Relaxed structures from a DFT study of an O vacancy near the interface of amorphous SiO2 on monolayer MoS2

They can include metastable forms and reference structures, such as a clean host or a free molecule. Learned potentials proposed many of the starting structures, and made any amorphous part.

A periodic cell (H8Mo16O85S32Si41, charge +1, net moment 1 μB), relaxed in r2SCAN+rVV10:
182
Lattice="12.6898 0 0 0 10.9897 0 0 0 22.2049" pbc="T T T"
S 3.885 0.163 1.445
S 0.71 0.162 1.462
S 7.066 0.161 1.456
S 10.237 0.155 1.463
S 2.296 2.916 1.453
S 5.484 2.91 1.451
S 8.657 2.905 1.462
S 11.821 2.909 1.463
S 3.889 5.65 1.459
S 7.067 5.647 1.47
S 0.715 5.659 1.469
S 10.248 5.651 1.475
S 2.312 8.395 1.495
S 5.482 8.4 1.458
S 8.659 8.409 1.467
S 11.818 8.398 1.472
Mo 0.719 1.992 3.016
Mo 3.891 1.999 2.998
Mo 7.066 1.992 3.014
Mo 10.238 1.988 3.021
Mo 2.304 4.739 3.022
Mo 5.477 4.734 3.015
Mo 8.658 4.734 3.022
Mo 11.825 4.739 3.026
Mo 0.714 7.485 3.031
Mo 3.899 7.479 3.02
Mo 7.073 7.486 3.014
Mo 10.235 7.484 3.028
Mo 2.304 10.246 3.016
Mo 5.473 10.241 3.006
Mo 8.646 10.231 3.019
Mo 11.822 10.232 3.025
S 0.72 0.165 4.58
S 3.886 0.184 4.551
S 7.055 0.162 4.572
S 10.225 0.152 4.569
S 2.31 2.904 4.57
S 5.475 2.904 4.568
S 8.651 2.901 4.579
S 11.828 2.908 4.568
S 3.895 5.649 4.575
S 10.235 5.649 4.585
S 0.719 5.652 4.588
S 7.066 5.652 4.572
S 2.312 8.409 4.577
S 5.485 8.402 4.557
S 8.645 8.401 4.58
S 11.819 8.403 4.588
H 4.685 9.217 6.585
O 11.325 1.305 7.165
O 4.557 9.94 7.212
H 11.997 6.654 7.279
H 10.698 0.63 7.443
H 10.257 8.411 7.731
O 11.075 3.919 7.759
O 9.645 9.163 7.756
O 11.24 6.612 7.874
O 0.733 2.71 7.993
O 7.106 9.74 8.018
Si 11.794 2.517 8.116
Si 5.574 10.035 8.452
Si 11.012 5.232 8.712
Si 8.367 9.022 8.736
O 3.168 1.984 8.941
O 5.396 0.519 9.098
O 8.048 7.482 9.097
Si 1.61 2.184 9.258
O 9.542 5.332 9.348
O 5.502 3.091 9.497
O 6.883 5.196 9.463
O 5.203 8.921 9.578
O 0.958 0.729 9.675
Si 4.598 1.78 9.681
O 11.503 2.151 9.701
O 12.159 5.03 9.839
Si 8.186 6.067 9.82
O 4.344 5.376 10.158
O 8.605 9.765 10.156
O 11.072 10.649 10.235
Si 5.689 4.489 10.264
Si 12.181 0.831 10.384
O 1.393 3.257 10.492
O 1.819 5.856 10.515
Si 0.718 4.705 10.792
Si 4.52 8.936 11.022
Si 9.628 10.656 10.995
O 9.009 1.178 11.129
Si 3.285 6.115 11.1
O 3.538 7.685 11.191
O 3.591 10.239 11.242
O 4.366 1.69 11.294
O 8.194 6.101 11.449
O 5.934 4.347 11.874
O 12.524 0.905 11.957
O 10.631 5.788 12.036
Si 3.79 0.512 12.236
O 9.048 3.612 12.162
O 5.675 8.918 12.162
Si 8.549 2.09 12.393
O 0.311 4.888 12.383
Si 9.158 5.218 12.393
O 9.796 10.08 12.509
O 6.919 2.087 12.556
O 3.371 5.575 12.655
O 2.367 0.983 12.833
O 12.487 7.491 12.902
O 1.217 9.649 12.882
Si 0.919 0.277 12.968
Si 11.925 5.972 12.96
Si 6.029 3.321 13.11
O 4.827 0.068 13.413
Si 5.914 9.835 13.478
O 7.412 10.375 13.557
O 9.145 1.333 13.718
O 4.527 3.018 13.75
Si 0.798 8.379 13.801
Si 8.979 10.695 13.778
O 8.918 5.506 13.957
Si 3.129 6.153 14.115
O 2.004 7.304 14.207
O 0.238 0.579 14.391
O 6.828 3.914 14.397
O 11.469 5.787 14.516
O 5.687 8.931 14.782
O 4.436 6.622 14.904
O 2.739 4.651 15.02
Si 9.95 5.955 15.113
O 9.523 10.047 15.138
Si 3.906 3.298 15.213
O 0.196 9.036 15.175
O 9.44 7.437 15.504
Si 0.284 10.601 15.676
O 3.089 2.079 15.833
Si 4.984 7.888 15.772
Si 6.668 3.782 16.006
O 5.04 3.796 16.237
Si 1.431 4.972 16.201
Si 9.313 8.875 16.234
O 9.937 4.963 16.386
O 1.724 10.835 16.362
O 3.776 8.668 16.52
O 7.336 2.4 16.553
O 0.654 3.618 16.6
O 11.854 0.153 16.667
O 7.374 4.989 16.813
O 6.038 7.385 16.894
Si 2.632 1.013 16.998
O 7.9 9.156 16.994
O 10.52 8.885 17.283
O 9.609 1.234 17.427
O 2.291 5.529 17.451
Si 8.827 4.921 17.569
O 3.834 0.17 17.653
Si 8.301 2.093 17.838
Si 11.099 0.852 17.906
Si 6.732 8.471 17.91
Si 3.919 9.546 17.895
O 1.834 1.865 18.12
Si 0.619 2.941 18.119
O 11.913 2.185 18.375
O 8.864 3.529 18.382
O 5.458 9.356 18.417
O 9.146 6.161 18.519
O 12.672 8.693 18.699
O 2.716 9.015 18.846
Si 11.11 9.126 18.763
O 7.384 1.326 18.916
Si 2.007 5.366 19.073
O 11.021 10.726 19.09
O 0.888 4.161 19.157
O 7.463 7.943 19.248
Si 1.357 8.399 19.52
O 1.484 6.775 19.635
H 7.763 0.993 19.732
O 3.404 4.924 19.737
Si 8.88 7.259 19.68
O 10.152 8.274 19.76
H 3.528 4.978 20.689
O 1.105 9.087 20.949
O 8.761 6.592 21.134
H 7.941 6.175 21.415
H 1.737 8.954 21.669

A periodic cell (H8Mo16O85S32Si41, charge +2), relaxed in HSE06+D3(BJ):
182
Lattice="12.6898 0 0 0 10.9897 0 0 0 22.2049" pbc="T T T"
S 0.643 0.356 1.409
S 3.817 0.361 1.393
S 6.998 0.359 1.4
S 10.171 0.352 1.413
S 2.226 3.108 1.405
S 5.415 3.103 1.4
S 8.589 3.103 1.409
S 11.754 3.106 1.411
S 3.816 5.839 1.406
S 6.996 5.838 1.42
S 10.185 5.845 1.427
S 0.647 5.853 1.417
S 2.244 8.595 1.446
S 5.413 8.596 1.4
S 8.594 8.608 1.411
S 11.752 8.596 1.418
Mo 0.649 2.185 2.946
Mo 3.823 2.193 2.929
Mo 6.997 2.188 2.941
Mo 10.17 2.187 2.947
Mo 5.407 4.927 2.942
Mo 3.831 7.672 2.942
Mo 7.008 7.682 2.934
Mo 2.237 10.443 2.944
Mo 5.405 10.437 2.93
Mo 8.577 10.428 2.944
Mo 2.234 4.933 2.951
Mo 8.591 4.93 2.95
Mo 11.758 4.934 2.957
Mo 0.646 7.68 2.957
Mo 10.169 7.682 2.954
Mo 11.757 10.427 2.954
S 10.156 0.35 4.476
S 0.655 0.358 4.488
S 3.821 0.377 4.462
S 6.986 0.356 4.477
S 2.24 3.097 4.48
S 5.407 3.098 4.477
S 8.582 3.098 4.485
S 11.758 3.104 4.479
S 0.651 5.85 4.496
S 3.826 5.844 4.482
S 6.998 5.85 4.477
S 10.167 5.849 4.494
S 2.245 8.603 4.481
S 5.419 8.594 4.451
S 8.575 8.597 4.479
S 11.752 8.598 4.495
H 4.675 9.348 6.39
H 10.542 1.139 6.948
O 11.445 1.389 7.144
O 4.501 9.991 7.085
H 12.021 6.676 7.337
O 9.429 8.784 7.605
H 10.105 8.097 7.694
O 11.066 3.963 7.872
O 11.273 6.638 7.936
O 0.774 2.787 8.029
O 6.98 9.583 8.006
Si 11.842 2.576 8.142
Si 5.455 9.959 8.367
Si 8.27 8.903 8.702
Si 11.032 5.285 8.804
O 3.21 2.046 8.968
O 5.335 0.413 9.095
Si 1.652 2.238 9.276
O 7.897 7.48 9.374
O 4.934 8.831 9.422
O 9.575 5.435 9.458
O 5.584 2.966 9.578
O 6.932 5.098 9.593
O 1.038 0.763 9.662
Si 4.61 1.699 9.699
O 11.571 2.139 9.713
O 12.2 5.096 9.914
O 8.674 9.844 9.948
Si 8.178 6.04 9.983
O 11.172 10.609 10.201
Si 5.727 4.366 10.335
O 4.358 5.218 10.274
Si 12.255 0.807 10.354
O 1.429 3.296 10.525
O 1.883 5.887 10.616
Si 0.762 4.739 10.843
Si 9.693 10.617 10.876
Si 4.548 8.879 10.961
O 9.122 1.148 11.077
Si 3.358 6.027 11.214
O 4.362 1.548 11.309
O 3.537 10.093 11.306
O 3.773 7.549 11.398
O 8.199 5.991 11.615
O 12.606 0.839 11.933
O 5.875 9.06 11.883
O 5.943 4.203 11.951
O 9.106 3.52 12.23
O 10.652 5.71 12.154
Si 3.803 0.374 12.26
Si 8.656 1.983 12.373
O 0.367 4.896 12.44
O 9.764 9.958 12.368
O 7.02 1.933 12.537
Si 9.2 5.113 12.515
O 3.349 5.482 12.786
O 2.418 0.867 12.937
Si 0.938 0.208 12.985
O 12.415 7.472 13.035
O 1.205 9.576 12.957
Si 6.131 3.134 13.111
Si 11.952 5.918 13.054
Si 6.002 9.737 13.344
O 4.878 10.926 13.41
O 7.47 10.268 13.641
O 9.247 1.19 13.672
Si 9.055 10.557 13.697
O 4.616 2.776 13.79
Si 0.757 8.343 13.899
O 9.005 5.327 14.099
Si 3.059 6.114 14.207
O 1.909 7.21 14.326
O 0.21 0.556 14.382
O 6.899 3.741 14.402
O 5.693 8.615 14.455
O 11.561 5.665 14.616
O 9.69 9.885 15.008
O 2.785 4.493 15.075
O 4.316 6.522 15.087
Si 4.077 3.263 15.185
Si 10.051 5.825 15.221
O 0.233 9.056 15.278
O 9.537 7.312 15.571
Si 5.024 7.864 15.685
Si 0.261 10.635 15.696
Si 6.807 3.65 16.009
O 2.942 2.443 16.169
O 5.168 3.688 16.243
Si 9.403 8.802 16.17
O 1.72 10.971 16.348
O 3.927 8.853 16.361
Si 2.05 3.942 16.5
O 10.048 4.876 16.527
O 7.402 2.257 16.57
O 11.874 0.209 16.717
O 0.552 3.487 16.73
O 7.476 4.862 16.814
O 6.072 7.409 16.826
O 7.955 9.147 16.833
Si 2.54 1.016 17.21
O 10.56 8.887 17.267
O 9.537 1.005 17.578
O 3.839 0.245 17.691
O 2.635 4.819 17.672
Si 8.888 4.788 17.652
Si 6.817 8.498 17.801
Si 4.021 9.587 17.812
Si 8.276 1.956 17.92
Si 11.053 0.717 18.006
O 1.704 1.835 18.308
Si 0.419 2.875 18.304
O 5.559 9.419 18.311
O 8.895 3.374 18.422
O 11.749 2.103 18.534
O 0.07 8.568 18.596
O 9.108 5.985 18.662
O 2.797 8.994 18.687
Si 11.2 8.99 18.74
O 7.265 1.288 18.97
O 7.571 7.976 19.115
O 11.138 10.571 19.147
Si 2.045 5.116 19.214
O 0.733 4.119 19.274
O 1.685 6.662 19.284
Si 1.477 8.276 19.356
Si 8.898 7.216 19.684
O 10.26 8.105 19.706
H 7.516 1.113 19.876
O 3.204 4.655 20.204
O 1.238 8.836 20.825
H 3.253 4.921 21.127
O 8.667 6.727 21.18
H 7.835 6.359 21.486
H 1.839 8.736 21.575

A periodic cell (H8Mo16O85S32Si41, charge +1, net moment 1 μB), relaxed in HSE06+D3(BJ):
182
Lattice="12.6898 0 0 0 10.9897 0 0 0 22.2049" pbc="T T T"
S 0.766 0.029 1.463
S 3.941 0.031 1.453
S 7.119 0.028 1.462
S 10.289 0.023 1.464
S 2.352 2.781 1.457
S 5.537 2.775 1.456
S 8.709 2.771 1.462
S 11.874 2.775 1.461
S 0.77 5.525 1.466
S 3.941 5.516 1.462
S 7.121 5.517 1.468
S 10.298 5.52 1.47
S 2.368 8.265 1.497
S 5.536 8.269 1.463
S 8.711 8.279 1.471
S 11.869 8.266 1.471
Mo 0.772 1.86 2.997
Mo 3.945 1.865 2.986
Mo 7.12 1.859 2.998
Mo 10.291 1.855 3.001
Mo 2.356 4.606 3.003
Mo 5.532 4.602 2.996
Mo 8.71 4.601 3
Mo 11.877 4.606 3.001
Mo 3.954 7.346 3.002
Mo 0.767 7.351 3.008
Mo 7.128 7.354 2.996
Mo 10.288 7.352 3.006
Mo 2.358 10.114 3
Mo 5.528 10.108 2.994
Mo 8.701 10.1 3.003
Mo 11.875 10.1 3.003
S 0.771 0.033 4.54
S 3.94 0.048 4.523
S 7.112 0.03 4.537
S 10.283 0.022 4.532
S 2.36 2.772 4.534
S 5.529 2.772 4.533
S 8.707 2.77 4.54
S 11.879 2.778 4.527
S 0.769 5.519 4.545
S 3.948 5.515 4.537
S 7.121 5.518 4.533
S 10.288 5.516 4.539
S 2.363 8.274 4.536
S 5.54 8.267 4.521
S 8.701 8.268 4.542
S 11.872 8.27 4.545
H 4.887 8.989 6.668
O 11.142 1.32 7.166
O 4.662 9.751 7.208
H 11.893 6.638 7.276
H 10.851 0.468 7.498
O 10.992 3.879 7.747
H 10.219 8.306 7.694
O 9.694 9.118 7.741
O 11.072 6.567 7.768
O 0.653 2.651 7.978
O 7.194 9.844 8.037
Si 11.714 2.483 8.117
Si 5.645 10.107 8.431
Si 10.861 5.213 8.657
Si 8.429 9.073 8.745
O 5.34 0.647 8.844
O 3.121 2.104 8.931
O 8.05 7.559 9.149
Si 1.566 2.278 9.272
O 9.369 5.301 9.254
O 5.487 3.166 9.478
O 6.666 5.4 9.488
Si 4.583 1.846 9.589
O 11.45 2.146 9.702
O 5.368 9.147 9.7
O 0.978 0.853 9.846
O 12.019 5.105 9.778
Si 8.077 6.106 9.812
O 8.752 9.837 10.127
Si 5.574 4.543 10.305
O 4.126 5.234 10.324
O 1.313 3.421 10.416
O 1.68 6.014 10.447
Si 12.199 0.971 10.539
O 11.232 10.665 10.491
Si 0.603 4.845 10.72
O 3.576 7.7 10.928
Si 4.516 8.97 11.034
Si 3.126 6.192 11.13
Si 9.713 10.673 11.073
O 9.179 1.221 11.155
O 4.428 1.614 11.187
O 3.523 10.216 11.29
O 8.144 6.057 11.433
O 5.937 4.386 11.883
O 10.576 5.973 12.003
O 12.492 1.294 12.101
Si 3.78 0.54 12.191
O 9.194 3.656 12.214
O 0.208 5.019 12.301
O 5.559 8.845 12.276
O 7.031 2.139 12.387
Si 8.653 2.14 12.377
Si 9.173 5.277 12.388
O 9.673 10.061 12.579
O 3.052 5.885 12.729
O 2.406 1.139 12.78
O 12.446 7.657 12.816
O 0.971 9.965 12.79
Si 11.891 6.139 12.903
Si 0.918 0.584 13.029
Si 6.133 3.307 13.052
O 4.763 0.07 13.402
Si 5.789 9.809 13.55
O 9.085 1.336 13.737
O 4.723 2.838 13.697
Si 0.617 8.685 13.704
O 7.287 10.349 13.661
Si 8.85 10.715 13.817
O 8.93 5.597 13.946
Si 2.715 6.437 14.203
O 1.947 7.869 14.169
O 6.988 3.87 14.322
O 11.475 5.958 14.463
O 0.479 0.858 14.558
O 5.47 8.963 14.887
O 1.814 5.366 15.033
O 4.127 6.649 14.996
O 12.537 9.331 15.012
Si 9.979 6.042 15.083
O 9.39 10.116 15.2
Si 4.355 2.529 15.267
O 9.437 7.496 15.529
O 2.848 3.014 15.557
Si 0.043 10.8 15.691
Si 4.82 7.832 15.819
Si 6.866 3.711 15.925
O 5.297 3.467 16.224
Si 2.019 4.242 16.175
O 10.011 5.039 16.348
Si 9.267 8.914 16.255
O 7.685 2.41 16.471
O 11.57 0.487 16.561
O 7.453 4.981 16.748
O 3.662 8.583 16.713
O 1.271 10.628 16.746
O 0.706 3.487 16.793
O 5.923 7.364 16.92
O 7.854 9.092 17.049
O 10.493 9.014 17.284
O 2.733 4.971 17.447
Si 8.896 4.981 17.516
O 3.709 0.181 17.647
Si 2.12 0.213 17.935
Si 6.688 8.395 17.925
Si 3.976 9.587 17.908
Si 11.051 0.919 18.033
O 9.472 1.125 17.95
Si 8.295 2.217 17.959
Si 0.595 2.899 18.303
O 8.973 3.635 18.399
O 9.165 6.256 18.444
O 11.823 2.265 18.537
O 5.451 9.361 18.48
O 1.608 1.578 18.563
O 12.581 8.487 18.736
Si 11.082 9.12 18.767
O 2.43 9.553 18.788
O 7.097 1.763 18.937
Si 2.268 5.227 18.973
O 1.87 6.82 19.095
O 11.311 10.698 19.093
O 1.05 4.139 19.262
O 7.368 7.856 19.279
Si 1.323 8.291 19.413
Si 8.841 7.259 19.663
O 10.042 8.363 19.747
H 7.272 1.604 19.864
O 3.51 4.954 19.956
H 3.412 4.957 20.909
O 1.192 8.683 20.944
O 8.798 6.538 21.089
H 8.003 6.1 21.402
H 1.813 8.469 21.655

A periodic cell (H8Mo16O85S32Si41), relaxed in HSE06+D3(BJ):
182
Lattice="12.6898 0 0 0 10.9897 0 0 0 22.2049" pbc="T T T"
S 0.786 0.226 1.466
S 3.956 0.23 1.461
S 7.129 0.229 1.46
S 10.307 0.221 1.46
S 2.372 2.981 1.463
S 5.55 2.976 1.464
S 8.724 2.972 1.464
S 11.894 2.976 1.461
S 0.791 5.726 1.469
S 3.96 5.717 1.471
S 7.132 5.709 1.477
S 10.317 5.717 1.473
S 2.385 8.466 1.502
S 5.548 8.466 1.466
S 8.726 8.475 1.464
S 11.888 8.464 1.471
Mo 0.79 2.058 3
Mo 3.961 2.063 2.995
Mo 7.136 2.057 3.001
Mo 10.308 2.055 2.999
Mo 2.375 4.807 3.009
Mo 5.545 4.801 3.009
Mo 8.729 4.799 3.006
Mo 11.897 4.808 3.003
Mo 3.969 7.543 3.01
Mo 0.784 7.551 3.012
Mo 7.145 7.551 2.995
Mo 10.304 7.552 3.005
Mo 2.375 10.311 3.009
Mo 5.544 10.307 2.999
Mo 8.713 10.296 2.995
Mo 11.893 10.297 3.004
S 0.786 0.231 4.544
S 3.96 0.245 4.532
S 7.131 0.226 4.537
S 10.29 0.215 4.52
S 2.375 2.97 4.539
S 5.547 2.968 4.54
S 8.725 2.967 4.541
S 11.897 2.981 4.522
S 0.786 5.72 4.549
S 3.962 5.715 4.549
S 7.14 5.72 4.538
S 10.308 5.719 4.543
S 2.376 8.472 4.544
S 5.561 8.464 4.521
S 8.716 8.468 4.535
S 11.886 8.468 4.547
H 4.733 9.036 6.585
O 11.352 1.384 7.016
H 10.58 0.841 7.176
O 4.499 9.735 7.201
H 11.927 6.729 7.489
O 10.98 3.97 7.708
H 10.118 8.179 7.747
O 9.527 8.946 7.701
O 11.087 6.63 7.941
Si 11.746 2.58 8.015
O 0.683 2.775 7.951
O 7.055 9.701 7.967
Si 5.528 10.024 8.402
Si 10.834 5.223 8.732
Si 8.291 8.977 8.729
O 5.287 0.559 8.868
O 3.107 2.064 8.951
Si 1.544 2.259 9.237
O 9.334 5.292 9.309
O 7.92 7.498 9.267
Si 4.544 1.746 9.645
O 11.37 2.162 9.551
O 5.508 3.025 9.596
O 0.881 0.818 9.671
O 6.65 5.266 9.653
O 5.262 9.058 9.659
O 11.963 5.008 9.863
Si 8.03 6.044 9.923
O 8.615 9.862 10.037
O 4.081 5.079 10.298
O 11.107 10.669 10.313
Si 12.095 0.954 10.354
O 1.275 3.321 10.449
Si 5.533 4.402 10.427
O 1.631 5.903 10.478
Si 0.56 4.735 10.787
O 3.563 7.561 10.871
Si 4.451 8.864 11.016
Si 9.619 10.664 10.972
O 9.084 1.209 11.122
Si 3.105 6.062 11.103
O 4.338 1.483 11.23
O 3.43 10.082 11.294
O 8.144 6.006 11.539
O 12.392 1.312 11.903
O 5.763 4.247 12.034
O 10.587 5.913 12.118
Si 3.674 0.398 12.217
O 5.533 8.765 12.222
O 9.179 3.6 12.257
Si 8.625 2.088 12.405
O 0.186 4.867 12.371
O 7.008 2.096 12.505
Si 9.178 5.213 12.48
O 0.724 9.923 12.543
O 9.659 10.005 12.456
O 3.093 5.747 12.696
O 2.278 0.998 12.761
Si 0.729 0.53 12.864
O 12.565 7.485 12.907
Si 11.919 6.014 13.019
Si 6.048 3.184 13.216
O 4.681 10.916 13.405
Si 0.781 8.652 13.536
Si 5.798 9.736 13.491
O 7.285 10.333 13.516
O 9.125 1.242 13.709
O 2.295 8.072 13.679
Si 8.86 10.621 13.734
O 4.728 2.544 13.923
O 8.911 5.49 14.039
Si 2.823 6.582 14.047
O 0.167 0.771 14.351
O 6.862 3.834 14.467
O 11.457 5.835 14.56
O 5.634 8.893 14.841
O 4.213 6.661 14.881
O 1.663 5.895 14.965
O 0.297 9.203 14.994
O 9.401 9.961 15.085
Si 9.961 5.926 15.183
O 2.966 3.766 15.324
Si 4.117 2.649 15.444
Si 0.507 10.719 15.541
O 9.441 7.38 15.64
Si 4.896 7.814 15.774
O 2.065 10.943 15.897
Si 6.846 3.528 16.058
Si 1.935 4.745 16.072
Si 9.294 8.859 16.252
O 7.761 2.228 16.419
O 5.304 3.193 16.432
O 9.967 4.903 16.424
O 0.663 3.875 16.601
O 3.743 8.583 16.604
Si 2.988 1.005 16.711
O 12.301 0.086 16.794
O 6 7.281 16.847
O 7.427 4.752 16.953
O 7.877 9.09 17.024
O 10.537 9.023 17.244
O 9.978 1.143 17.375
O 2.616 5.414 17.383
Si 8.915 4.761 17.642
O 3.905 0.071 17.67
O 2.069 1.939 17.686
Si 8.627 1.924 17.766
Si 11.437 0.789 17.949
Si 6.718 8.324 17.881
Si 3.933 9.464 17.948
Si 0.847 2.975 17.964
O 12.22 2.143 18.39
O 9.075 3.351 18.408
O 5.484 9.235 18.448
H 7.061 0.529 18.582
O 9.211 5.964 18.645
O 0.003 8.495 18.664
Si 11.182 9.08 18.721
O 7.753 1.127 18.863
O 2.718 9.02 18.917
Si 2.298 5.289 18.978
O 1.278 4.017 19.133
O 11.279 10.663 19.125
O 7.472 7.747 19.18
O 1.661 6.662 19.504
Si 1.386 8.254 19.488
H 4.156 4.267 19.682
Si 8.919 7.178 19.666
O 10.153 8.235 19.656
O 3.651 5.065 19.834
O 1.062 8.83 20.953
O 8.804 6.668 21.183
H 8.008 6.215 21.468
H 1.726 8.755 21.645
